| compound | symmetry | case | functional | remark | result |
|---|---|---|---|---|---|
| elementary step CH3CH(CH3)CH3* + * → CH3C(CH3)CH3* + H* on RuAl(100) with Al termination | - | - | rev-vdW-DF2 | not checked against measurements | reaction energy (each species adsorbed separately) 0.14 eV |
| first transition state in the aqueous cleavage of the Si-O bond of Si(OH)F2-OH by OH⁻ | - | 3 further explicit waters, etchant at 1 mol/L, associative path; at this point: Si-O forms and H transfer | B3LYP-D4/C-PCM | - | Si-O distance (bond to the leaving group) 1.620 Å; magnitude of the imaginary frequency 113 cm-1; Si-O distance (forming bond) 2.293 Å; angle between the forming bond and the bond to the leaving group 87 degrees |
| orthorhombic NiSi | Pnma, No. 62 | freestanding 0.77 nm (100) film, 12-atomic-layer slab, Si-terminated on both sides, unrelaxed spacing of 0.87 Å to the subsurface Ni layer | PBEsol on rescaled r²SCAN geometries | not checked against measurements | excess energy over the bulk crystal (0 K) 0.467 eV/atom; excess energy per nominal surface area (0 K) 2.42 J/m² |
| amorphous In-Ga-Zn oxide (In:Ga:Zn = 1:2:1) | - | O atom (bonded to 2 In and 1 Ga; 2.54 Å from the defect) at an O vacancy holding one H (charge -1; as H on metal; the missing O was bonded to 3 Ga; nearest metals Ga at 1.4 Å, Zn at 2.0 Å, Ga at 2.3 Å, Zn at 3.0 Å and Ga at 3.2 Å) | DFT-r2SCAN | such values missed their lab check; a learned potential made the glass; metals trap two of the electrons, and in HSE06 such forms are almost never as stable as charge +1 | quadrupole coupling C_Q of ¹⁷O 5.37 MHz; field-gradient asymmetry η 0.56 |
| Si-substitutional Sn in freestanding ML MoSi2N4 | - | - | r²SCAN+rVV10 + spin-orbit coupling | an unsure charge correction; such values missed their lab check | transition level above valence band (-1/-2) 1.54 eV; transition level below conduction band (-1/-2) 0.37 eV; transition level relative to the vacuum level (-1/-2) -3.94 eV |
| bare (111)-oriented copper surface | - | surface Cu atom (bonded to 9 Cu, and to O of the adsorbate; 0.1 Å above the adsorbate-free surface's top heavy atom) beside intact adsorbed H2O, at a coverage of 1.14/nm² | PBEsol ΔSCF on r²SCAN+rVV10 geometries | - | core-level Cu 2p3/2 binding energy (from the Fermi level, calibrated to one measured line) 932.43 eV; core-level Cu 2p3/2 binding-energy shift (relative to the substrate's own line) -0.38 eV |
| In-Ga-Zn oxide (amorphous, 1:4:1 metal atomic ratio) | - | Ga atom (bonded to 4 O; 3.39 Å from the defect) at interstitial H (charge -1; as H on metal; nearest metals Zn at 1.6 Å, Ga at 1.8 Å, Ga at 2.7 Å, Ga at 3.4 Å and Ga at 3.4 Å) | DFT-r2SCAN | such values missed their lab check; a learned potential made the glass; usually not the lowest form at this charge | quadrupole coupling C_Q of ⁷¹Ga 11.2 MHz; field-gradient asymmetry η 0.65 |
| neutral Li atom interacting with a neutral Xe atom in vacuum | - | lowest-energy electronic solution found, vs. two non-interacting atoms | scalar-relativistic LDA | not checked against measurements | interaction energy (2.4 Å apart) 0.270 eV; interaction energy (2.6 Å apart) 0.109 eV; interaction energy (2.8 Å apart) 0.031 eV; interaction energy (3 Å apart) -0.009 eV; interaction energy (3.25 Å apart) -0.034 eV; interaction energy (3.5 Å apart) -0.046 eV |
| a free-standing (001) film of 6 cation layers cut from tetragonal (P42/nmc) ZrO2 | - | indexed on a 3.6 × 3.6 × 5.2 Å cell, with 4 H2O taken up on each face per 26 Å² cell | one-shot HSE06 on r²SCAN+rVV10 orbitals and geometries | not checked against measurements; it may have no barrier to the lower form; some molecules are loosely bound and turn easily; sensitive to the arrangement of H; only metastable; the k-mesh can miss a band edge | ionisation energy (mean of both faces) 8.18 eV; electron affinity (mean of both faces) 2.35 eV; computed band gap (counting any surface states) 5.83 eV |
| beta-Si3N4 (0001) surface, 6.0 NH2/nm² + 6.0 NH/nm² | - | reaction N-Zr(NMe2)3* + NH3 → N-Zr(NH2)(NMe2)2* + HNMe2 (co-reactant's ligand exchange; following N-H* + Zr(NMe2)4 → N-Zr(NMe2)3* + HNMe2; the grafted Zr is bonded to one NH and one NH2 of the surface), periodic surface cell, 1.50 nm² | ωB97M-V//r²SCAN+rVV10 | r2SCAN+rVV10 missed its lab check on barriers; the saddle covers only part of the step | activation barrier (from the adsorbed state) 1.13 eV; transition-state energy (relative to the separated reactants) 0.48 eV; reverse barrier (from the adsorbed products) 0.93 eV |
| gas-phase dissociative electron attachment e⁻ + EtCp → C7H8 (SMILES CCC1=CC=C[C]1) + H⁻ | - | parent molecule: ethylcyclopentadienyl radical | B2GP-PLYP-D3(BJ)//ωB97X-D3(BJ) | not checked against measurements | thermochemical threshold energy at 0 K 4.31 eV |
| hexagonal AlNTi2 | P6_3/mmc, No. 194 | interstitial Co (Co_{i}) diffusion | DFT-r2SCAN | not checked against measurements | migration barrier (within the (001) plane) 0.39 eV; upper bound on the migration barrier (in all three dimensions) 5.36 eV; solution energy at the highest saddle (against bulk Co) 1.85 eV |
| gas-phase dissociative electron attachment e⁻ + GaMe(OtBu) → GaMe + OtBu⁻ | - | - | ωB97M-V//ωB97X-D3(BJ) | not checked against measurements | thermochemical threshold energy at 0 K 0.53 eV |
| a-SiC:H (42 at.% H, Si40C44H60) | - | reaction Si-CH3 + HCl → Si-Cl + CH4 of one molecule with one Si-CH3 bond, at one 1.89 Å bond picked as typical, with the attacked Si bonded to 3 C and 1 Si, and the leaving C to 3 H and 1 Si at angles of 107°, 107° and 119° to the bond, at the transition state | r²SCAN+rVV10 | the glass is a bond-switching model; the highest of 2 saddles | Bader charge of the attacked Si 1.75 e; Bader charge of the leaving C -0.13 e; Bader charge of the molecule's Cl -0.74 e; Bader charge of the transferred H -0.08 e |
| reactant complex of the gas-phase oxidative addition Ru(CH3)Cp(CO) + Si2H6 → Ru(SiH3)2(CH3)Cp(CO) | - | singlet spin state | ωB97M-V//ωB97X-D3(BJ) | not checked against measurements | enthalpy at 298 K relative to the separated reactants -155.3 kJ/mol |
| amorphous In-Ga-O with In:Ga = 2:1 | - | In atom (with a share of the trapped electrons; neighbours O at 2.14, 2.16, 2.23 and 2.24 Å; nearest metal In at 2.90 Å; 1.81 Å from the defect) at an O vacancy (charge 0; the missing O was bonded to 2 In and 1 Ga; nearest metals In at 1.5 Å, In at 1.8 Å, Ga at 1.9 Å, Ga at 3.5 Å and In at 3.6 Å) | HSE06 on r²SCAN geometries | such values missed their lab check, which had only other elements; a learned potential made the glass | quadrupole coupling C_Q of ¹¹⁵In 290 MHz; field-gradient asymmetry η 0.40 |
| bare W(100) | - | one impact of a neutral 8 eV He atom, incident along the normal, on a line that passes 1.45 Å from W at the top and 1.70 Å from W at the top, slab at 0 K, depths below the host's highest atom, negative above it | r²SCAN molecular dynamics | one trajectory, not a mean | kinetic energy of the projectile (at 0.7 fs) 7.94 eV; kinetic energy of the projectile (at 4 fs) 7.77 eV; kinetic energy of the projectile (at 7.4 fs) 7.37 eV; kinetic energy of the projectile (at 10.9 fs) 6.38 eV; kinetic energy of the projectile (at 14.9 fs) 3.92 eV; kinetic energy of the projectile (at 20.4 fs) 2.00 eV |
| initially pristine α-Al2O3(0001) after substitution of 2 Br for each of 5.1 O atoms per nm² | - | 1.37 nm^2 surface supercell | r²SCAN+rVV10 | a rebuilt layer, which a real surface needn't reach | highest occupied level of the slab's upper half (relative to vacuum) -7.47 eV; lowest unoccupied level of the slab's upper half (relative to vacuum) -3.19 eV |
| an O vacancy holding one H in amorphous In-Ga-Zn oxide (In:Ga:Zn = 10:1:1) | - | mean over sites, Fermi level at the conduction band minimum, against ½O2 and ½H2 | HSE06 (relaxed in HSE06) | a learned potential made the glass; not checked against measurements | formation energy (charge +1) 2.74 eV |
| hexagonal Si2Ta | P6_222, No. 180 | vacancy-assisted Ti migration, replacing tantalum, with a tantalum-site vacancy as its partner | optB86b-vdW on r²SCAN geometries | the same calculation in r2SCAN missed its lab check; an upper bound | activation energy of diffusion at a fixed vacancy concentration 5.37 eV |
| Ru (0001), bare | - | reaction Hf(NO3)4 → HfN4O12* (with its ring open) at a full inhibitor layer of bis(dimethylamino)dimethylsilane (bound by SiMe2(NMe2)2 → SiC6H17N2* + ½ H2; 1.9 per nm²), less one molecule per cell,, simulation cell cross-section 1.57 nm² | rev-vdW-DF2//r²SCAN+rVV10 | not checked against measurements; other bonds change too | reaction energy (from the separated reactants to the adsorbed products) -6.32 eV |
| Si substituting for Al at the coincidence interface of Al3Sc(111) with Ti(0001) | - | one solute atom per 0.87 nm², matched at 1:4 surface cells, rotated by 0°, Ti strained by -1.6% and -1.6% | DFT-r2SCAN | this method missed its lab check; an idealized interface, with no sites tried inside the Ti; a lower structure may exist; a lower, rearranged form isn't counted; the conductor would break within itself first | Rice-Wang change in the work of separation per solute atom (negative if embrittling) (solute on the Ti fracture surface) 0.97 eV; change in the work of separation per area (solute on the Ti fracture surface) 0.18 J/m² |
| cubic Mo | Im-3m, No. 229 | Al_Mo-O_i pair, 108-site cell, d_pair = 3.34 Å, 2 host neighbors in common, CN(O–Mo) = 4 | DFT-r2SCAN | - | shortest O-Mo distance 1.94 Å |
| Cl_O in a-In2O3 | - | O site, originally CN = 4 with r(O–In) = 2.09, 2.14, 2.21, 2.27 Å | HSE06 (relaxed in HSE06) | a learned potential made the glass; not checked against measurements; one site in one model; a lower form of another sort isn't counted | reaction energy of filling the O vacancy (negative if favourable) (from ½Cl2, charge 0 when empty and +1 when filled, Fermi level at the conduction band minimum) -1.48 eV; reaction energy of filling the O vacancy (negative if favourable) (from ½Cl2, charge +2 when empty and +1 when filled, Fermi level at the conduction band minimum) -0.95 eV |